First-principles data

Calculations on GdNiB4 (gadolinium nickel boride) in Cmmm with DFT-r2SCAN yield a shear modulus of 149 GPa and a Young's modulus of 356 GPa. With DFT-r2SCAN, we obtain for Zr6CoSn2 in P-62m a shear modulus of 58 GPa and a Young's modulus of 149 GPa. With DFT-r2SCAN, we obtain for the Cu-Au-Sn compound Cu2AuSn in Pmmn a shear modulus of 30 GPa and a Young's modulus of 83 GPa. With DFT-PBE, we obtain for NbCrAs (niobium chromium arsenide) in Pnma a shear modulus of 89 GPa and a Young's modulus of 230 GPa. Calculations on TbMgAg in P-62m with DFT-PBE yield a shear modulus of 16 GPa and a Young's modulus of 45 GPa. With r2SCAN+rVV10, we obtain for TiAsTe in Immm a shear modulus of 73 GPa and a Young's modulus of 174 GPa. With DFT-r2SCAN, we obtain for Sb6O13 in C2 a shear modulus of 73 GPa and a Young's modulus of 181 GPa. With DFT-r2SCAN, we obtain for NaHS (sodium sulfhydrate) in P21/m a shear modulus of 11.1 GPa and a Young's modulus of 29 GPa. Calculations on TaCoOsGe (tantalum cobalt osmium germanide) in F-43m with DFT-r2SCAN yield a shear modulus of 66 GPa and a Young's modulus of 183 GPa. Calculations on the Ca-Mg compound CaMg in Pm-3m (spin-unpolarized) with DFT-PBE yield a shear modulus of 13 GPa and a Young's modulus of 33 GPa. With r2SCAN+rVV10, we obtain for dilithium tungstate-IV a shear modulus of 56 GPa and a Young's modulus of 138 GPa. Calculations on the Ru-Rh-Ag-Zn compound RuRh2AgZn4 in I4/mmm with DFT-r2SCAN yield a shear modulus of 67.4 GPa and a Young's modulus of 179 GPa. With r2SCAN+rVV10, we obtain for Na2Tl10O5I2 in C2/m a shear modulus of 8 GPa and a Young's modulus of 21 GPa. Calculations on La2FeReN5 (lanthanum iron rhenium nitride) in P4/mmm with DFT-r2SCAN yield a shear modulus of 107 GPa and a Young's modulus of 278 GPa. Calculations on Mg2MnN3 in Cmc21 with DFT-r2SCAN yield a shear modulus of 42 GPa and a Young's modulus of 112 GPa. Calculations on Au2HgGeTe4 in I222 with r2SCAN+rVV10 yield a shear modulus of 14 GPa and a Young's modulus of 34 GPa.